IrFeZnO₆ (P3̄1c) by r2SCAN+U => O-site Vzz -7.60 ×10²¹ V/m², O-site field-gradient asymmetry parameter 0.14, O quadrupolar coupling magnitude 4.70 MHz, highest nuclear quadrupole resonance frequency of oxygen 1.41 MHz
NiMnS4 (Imma) by r2SCAN => Ni-site Vzz -0.46 ×10²¹ V/m², Ni-site field-gradient asymmetry parameter 0.19, Ni quadrupolar coupling magnitude 1.79 MHz, highest nuclear quadrupole resonance frequency of nickel 0.901 MHz, Mn-site Vzz -1.02 ×10²¹ V/m², Mn-site field-gradient asymmetry parameter 0.94
K₂Mn₂C₁₂O₁₂·2H₂O (P2₁/c) by r2SCAN+rVV10 => K-site Vzz 1.04 ×10²¹ V/m², K-site field-gradient asymmetry parameter 0.67, K quadrupolar coupling magnitude 1.52 MHz, highest nuclear quadrupole resonance frequency of potassium 0.815 MHz, Mn-site Vzz 4.04 ×10²¹ V/m², Mn-site field-gradient asymmetry parameter 0.50
RbLiMnBr4 (P21/m) by r2SCAN+U+rVV10 => Rb-site Vzz -2.16 ×10²¹ V/m², Rb-site field-gradient asymmetry parameter 0.13, Rb quadrupolar coupling magnitude 6.97 MHz, highest nuclear quadrupole resonance frequency of rubidium 3.49 MHz, Li-site Vzz -0.056 ×10²¹ V/m², Li-site field-gradient asymmetry parameter 0.63
Cr₂Tl₂GeTe₆ (C2/m) by r2SCAN+rVV10 => Ge-site Vzz 0.90 ×10²¹ V/m², Ge-site field-gradient asymmetry parameter 0.22, Ge quadrupolar coupling magnitude 4.25 MHz, highest nuclear quadrupole resonance frequency of germanium 0.706 MHz
RbErSeO₃Cl₂ (P2₁/c) by r2SCAN => Rb-site Vzz 3.79 ×10²¹ V/m², Rb-site field-gradient asymmetry parameter 0.82, Rb quadrupolar coupling magnitude 12.2 MHz, highest nuclear quadrupole resonance frequency of rubidium 6.76 MHz, Se-site Vzz -35.7 ×10²¹ V/m², Se-site field-gradient asymmetry parameter 0.14
Zn₂Ag₂Mg (P4/mbm) by r2SCAN => Zn-site Vzz 2.61 ×10²¹ V/m², Zn-site field-gradient asymmetry parameter 0.22, Zn quadrupolar coupling magnitude 7.70 MHz, highest nuclear quadrupole resonance frequency of zinc 2.29 MHz
MnLiFrS₂ (I4̄m2) by r2SCAN+rVV10 => Mn-site Vzz 3.16 ×10²¹ V/m², Mn-site field-gradient asymmetry parameter 0.00, Mn quadrupolar coupling magnitude 25.2 MHz, highest nuclear quadrupole resonance frequency of manganese 7.57 MHz, S-site Vzz 3.46 ×10²¹ V/m², S-site field-gradient asymmetry parameter 0.55
C₁₄H₁₂O₈SZn (P2/c) by r2SCAN+rVV10 => Zn-site Vzz 8.17 ×10²¹ V/m², Zn-site field-gradient asymmetry parameter 0.06, Zn quadrupolar coupling magnitude 24.1 MHz, highest nuclear quadrupole resonance frequency of zinc 7.23 MHz, S-site Vzz 0.84 ×10²¹ V/m², S-site field-gradient asymmetry parameter 0.92
Sc₄AsPS₂ (P2/m) by r2SCAN => As-site Vzz 0.36 ×10²¹ V/m², As-site field-gradient asymmetry parameter 0.17, As quadrupolar coupling magnitude 2.68 MHz, highest nuclear quadrupole resonance frequency of arsenic 1.35 MHz, P-site Vzz 0.31 ×10²¹ V/m², P-site field-gradient asymmetry parameter 0.28
CrGeON (P4/mmm) by r2SCAN => Cr-site Vzz 1.98 ×10²¹ V/m², Cr-site field-gradient asymmetry parameter 0.00, Cr quadrupolar coupling magnitude 7.18 MHz, highest nuclear quadrupole resonance frequency of chromium 3.59 MHz, Ge-site Vzz 6.89 ×10²¹ V/m², Ge-site field-gradient asymmetry parameter 0.00
CdTlK₂Cl₅ (Immm) by r2SCAN+rVV10 => Cd-site Vzz 1.20 ×10²¹ V/m², Cd-site field-gradient asymmetry parameter 0.60
NbPd12In3 (P4/mmm) by r2SCAN => Nb-site Vzz 0.42 ×10²¹ V/m², Nb-site field-gradient asymmetry parameter 0.00, Nb quadrupolar coupling magnitude 3.23 MHz, highest nuclear quadrupole resonance frequency of niobium 0.539 MHz
ScAuRbTe₃ (P2₁/m) by r2SCAN+rVV10 => Rb-site Vzz -2.18 ×10²¹ V/m², Rb-site field-gradient asymmetry parameter 0.22, Rb quadrupolar coupling magnitude 7.03 MHz, highest nuclear quadrupole resonance frequency of rubidium 3.54 MHz, Sc-site Vzz -1.81 ×10²¹ V/m², Sc-site field-gradient asymmetry parameter 0.66
Y2ScZrO (P4/mmm) by r2SCAN => Zr-site Vzz -7.21 ×10²¹ V/m², Zr-site field-gradient asymmetry parameter 0.00, Zr quadrupolar coupling magnitude 30.7 MHz, highest nuclear quadrupole resonance frequency of zirconium 9.21 MHz, O-site Vzz -0.88 ×10²¹ V/m², O-site field-gradient asymmetry parameter 0.00
BaPdInGa (R3m) by r2SCAN => Ba-site Vzz -9.41 ×10²¹ V/m², Ba-site field-gradient asymmetry parameter 0.00, Ba quadrupolar coupling magnitude 53.7 MHz, highest nuclear quadrupole resonance frequency of barium 26.8 MHz, Pd-site Vzz 8.56 ×10²¹ V/m², Pd-site field-gradient asymmetry parameter 0.00